| compound | space group | case | functional | remark | result | expt. |
|---|---|---|---|---|---|---|
| Ge4SiC3 | Pmm2, #25 | - | evGW0@r²SCAN | - | calculated band gap 0.65 eV | - |
| Ti2Nb6C4AsP3 | Cm | - | PBEsol | - | formation energy -0.93 eV/atom | - |
| LaGaAsBi | C2221, #20 | at p = 1 GPa | r2SCAN | - | volume 26.3 Å³/atom | - |
| Xe | R-3m | at 4 GPa | optB88-vdW | - | volume 41.7 Å³/atom | - |
| Ti4S5Se2Te | P3m1, #156 | in the Mo4S5Se2Te lattice | HSE06+D3(BJ) | - | net magnetic moment 0.07 μB/atom | - |
| L12 PuAl3 | - | - | PBEsol | not the ground state; doubtful | formation energy -0.33 eV/atom | PuAl3 (phase not stated): formation enthalpy -180.8 kJ/mol |
| LuPtC2 | P4/nmm, #129 | - | HSE06 | - | volume 12.9 Å³/atom | - |
| MoCrPt6 | P4/mmm, #123 | +2% (100) biaxial strain | BEEF-vdW | - | density of states within about 0.2 eV of the Fermi level 0.872 states/eV per atom; spin polarisation near the Fermi level 45.23 %; largest spin moment on one atom 3.261 μB | - |